First-principles data

| Crystal | System | Method | Remark | Transition level (+/−) below Ec [eV] |
|---|---|---|---|---|
| substitutional F on the O site in amorphous In-Ga-O (In:Ga = 1:2) | mean over sites | HISS | a learned potential made the glass; not checked against measurements; some sites trap no further electrons; some of its traps are shallow in r2SCAN, and may ionise in a larger cell | -0.23 |